Calculated properties

Formula, Space group, Case, Theory, Remark, Substitution energy [eV]
thallium gallium fluoride TlGaF6, R-3, "substitutional aluminum on the gallium site (AlGa), 1 out of 4", DFT-LDA, doubtful: it includes the strain energy of another functional's geometry, -3.80